[DFT-r2SCAN] RbNa2AuO2 in Pnnm (remark: without LO-TO splitting): top optical phonon = 610 cm-1
[PET-MAD-S 1.6 (machine-learned potential)] CsAuBr6 in R-3 (remark: without LO-TO splitting): top optical phonon = 222 cm-1